DFT results

Sr₂Ga₂Ta₂O₉ in P3̄m1 by the RPA on the rivals' mixture (on r2SCAN's orbitals) → RPA energy with respect to decomposition products 104 meV atom⁻¹